First-principles data

oxygen vacancy with incorporated hydrogen near the interface between amorphous HfO2 and the amorphous In3GaZn2O8 beneath it, 0.1 Å into the a-HfO2 from interface 1 by HSE06 (remark: one site in one model; the defect moves or rebonds away from this site; a lower structure may be missing; the passivant doesn't stay bonded at the defect; includes a wider rearrangement of the stack; not checked against measurements) -> H binding energy relative to interstitial H 5.6 Å into a-HfO2, positive if bound, E_F at the VBM of a-In3GaZn2O8 0.53 eV, H dissociation energy to interstitial H 5.6 Å into a-HfO2, E_F at the CBM of a-In3GaZn2O8 0.53 eV